Crystal & Symmetry & Theory & Result \\
\hline
Sr3Mg7Ag4 & C2/m & r2SCAN & free-carrier plasma frequency 4.30 eV; root-mean-square Fermi velocity 5.74 ×10⁵ m/s; product of resistivity and mean free path 17.0 ×10⁻¹⁶ Ω m²; plasma frequency along the direction where it is lowest 3.32 eV; maximum Drude plasma frequency 5.22 eV; ρλ along the most favorable axis 12.3 ×10⁻¹⁶ Ω m² \\
CuMgMn3O8 & C2/m & HSE06 & computed VBM–CBM gap 2.54 eV \\
Ni3Ge & Pmmn & r2SCAN & hyperbolic bandwidth 0.00 eV; absorptive part ε2 of the interband dielectric function averaged from 800 to 2500 nm 39 \\
K3Cr2Cl9 & P6_3/m & r²SCAN+U+rVV10 & maximum spin moment within an atomic sphere 2.67 Bohr magnetons; stabilization energy of the best altermagnetic state over the best competing magnetic state -2.1 meV per magnetic atom \\
ZrNi4Ga2Al & R-3m & r2SCAN & absolute value of eQV_zz/h at the gallium nucleus 26.1 MHz; maximum gallium nuclear quadrupole resonance (NQR) frequency 13.0 MHz; Vzz(Al) -0.48 ×10²¹ V/m²; EFG asymmetry parameter η at the Al site 0.00; absolute value of eQV_zz/h at the aluminum nucleus 1.69 MHz; maximum aluminum nuclear quadrupole resonance (NQR) frequency 0.508 MHz \\
MgZrRhIr & F-43m & r2SCAN & 450 nm reflectance 38 %; 550 nm reflectance 47 %; 633 nm reflectance 54 %; 650 nm reflectance 55 % \\
Mg4Rh2SnSi & P-6m2 & r2SCAN & free-carrier plasma frequency 5.08 eV; root-mean-square Fermi velocity 8.33 ×10⁵ m/s; product of resistivity and mean free path 17.1 ×10⁻¹⁶ Ω m²; plasma frequency along the direction where it is lowest 1.63 eV; maximum Drude plasma frequency 6.12 eV; ρλ along the most favorable axis 12.2 ×10⁻¹⁶ Ω m² \\
RhGaGe2 & Cmcm & r2SCAN & Re(ε) at 633 nm 8.7; ε2 at 633 nm 27 \\